rev-vdW-DF2 run on the reaction CH3CH2OH* + Cl* → CH3CH2O* + HCl* on Mo(110) finished: O-H distance in the transition state (breaking bond) = 1.91 Å, H-Cl distance in the transition state (forming bond) = 1.34 Å, magnitude of the transition state's imaginary frequency (rigid slab) = 250 cm-1, net Bader charge on the adsorbate in the transition state = -0.70 e, zero-point correction to the forward barrier = -0.14 eV
rev-vdW-DF2 run on acac_ad + HCOOH_ad → Hacac_ad + HCOO_ad on the (10-11) surface of Ru, Hacac: acetylacetone (enol), acac: acetylacetonate finished: O-H distance in the transition state (breaking bond) = 1.22 Å, O-H distance in the transition state (forming bond) = 1.20 Å, magnitude of the transition state's imaginary frequency (rigid slab) = 566 cm-1, net Bader charge on the adsorbate in the transition state = -1.21 e, zero-point correction to the forward barrier = -0.08 eV
rev-vdW-DF2 run on *CH3CH2OH → *CH3CH2O + *H over Ir(111) finished: O-H distance in the transition state (breaking bond) = 1.45 Å, magnitude of the transition state's imaginary frequency (rigid slab) = 942 cm-1, net Bader charge on the adsorbate in the transition state = -0.15 e, zero-point correction to the forward barrier = -0.20 eV
rev-vdW-DF2 run on H2O* dissociation to OH* + H* on Cl/Rh(111) with 7.0 Cl atoms/nm², surface cell area 1.01 nm² finished: O-H distance in the transition state (breaking bond) = 1.61 Å, magnitude of the transition state's imaginary frequency (rigid slab) = 700 cm-1, net Bader charge on the adsorbate in the transition state = -0.27 e, zero-point correction to the forward barrier = -0.22 eV